Calculated properties

monoclinic InKCs2Br3Cl [Pm, no. 6] by PET-OMAD-S (machine-learned potential) -> polycrystalline transverse sound velocity 1.288 km/s, θ_D^el 126.4 K
tetragonal Zn4CoMn [P4/mmm, no. 123] by PBEsol -> polycrystalline transverse sound velocity 2.504 km/s, θ_D^el 359.1 K
monoclinic Pb6S2Te3Se [Cm, no. 8] by PBEsol -> polycrystalline transverse sound velocity 1.858 km/s, θ_D^el 198.3 K
orthorhombic Cd3MgSe2S2 [Cmm2, no. 35] by MACE-MPA-0 (machine-learned potential) -> polycrystalline transverse sound velocity 1.830 km/s, θ_D^el 203.2 K
monoclinic GaAl3GeO8 [Cm, no. 8] by SevenNet-l3i5 (machine-learned potential) -> polycrystalline transverse sound velocity 4.462 km/s, θ_D^el 674.6 K
Rb3In2I5 [C2/m] by PBEsol -> polycrystalline transverse sound velocity 1.162 km/s, θ_D^el 109.1 K
triclinic Rb3CsH4Se4 [P1, no. 1] by MACE-MPA-0 (machine-learned potential) (remark: doubtful: it relaxed to a cell whose proportions differ from the given one's by over 8%) -> polycrystalline transverse sound velocity 1.279 km/s, θ_D^el 136.6 K
monoclinic RhBa4AsCl2 [P2/m, no. 10] by PBEsol -> polycrystalline transverse sound velocity 1.822 km/s, θ_D^el 187.5 K
monoclinic Ga2Cu2SSe3 [C2, no. 5] by r²SCAN -> polycrystalline transverse sound velocity 2.527 km/s, θ_D^el 304.8 K
cubic Ga3HfCo4 [Im-3m, no. 229] by MACE-MPA-0 (machine-learned potential) -> polycrystalline transverse sound velocity 2.622 km/s, θ_D^el 373.3 K
orthorhombic Cu2MgGeTe2Se2 [Fmm2, no. 42] by PET-OMAD-S (machine-learned potential) -> polycrystalline transverse sound velocity 1.916 km/s, θ_D^el 219.2 K
monoclinic Ni10CoMn [C2/m, no. 12] by MEAM (force field) -> polycrystalline transverse sound velocity 3.119 km/s, θ_D^el 465.6 K
orthorhombic Pt4Ti4Ge3Si [Pmm2, no. 25] by PBEsol -> polycrystalline transverse sound velocity 2.601 km/s, θ_D^el 336.8 K
orthorhombic HfSn2SiO8 [Cmmm, no. 65] by PBEsol -> polycrystalline transverse sound velocity 3.923 km/s, θ_D^el 583.9 K
monoclinic ZrSnNa2Se3S [Pm, no. 6] by PBEsol -> polycrystalline transverse sound velocity 2.373 km/s, θ_D^el 273.1 K
monoclinic AlBiS3 [P2_1/m, no. 11] by PBEsol -> polycrystalline transverse sound velocity 2.127 km/s, θ_D^el 248.4 K
BeZnTeS [Pm] by SevenNet-l3i5+D3(BJ) (machine-learned potential) -> polycrystalline transverse sound velocity 2.408 km/s, θ_D^el 292.3 K
monoclinic TlSc2O4F [C2/m, no. 12] by r²SCAN -> polycrystalline transverse sound velocity 2.579 km/s, θ_D^el 383.9 K
triclinic AlInCu2S3Se [P1, no. 1] by PBEsol -> polycrystalline transverse sound velocity 2.526 km/s, θ_D^el 310.3 K
triclinic Fe4AsP3Te4 [P1, no. 1] by PBEsol -> polycrystalline transverse sound velocity 3.815 km/s, θ_D^el 492.7 K
SrCaPb2TeSe2S [Pm] by PET-OMat-S (machine-learned potential) -> polycrystalline transverse sound velocity 2.030 km/s, θ_D^el 215.3 K
CsKPdICl3 [Pm] by SevenNet-l3i5 (machine-learned potential) -> polycrystalline transverse sound velocity 1.152 km/s, θ_D^el 114.2 K
monoclinic HfZnS2O [Cc, no. 9] by HSE06 -> polycrystalline transverse sound velocity 2.881 km/s, θ_D^el 369.2 K
TiAlC2 [P-6m2] by PBEsol -> polycrystalline transverse sound velocity 4.124 km/s, θ_D^el 609.9 K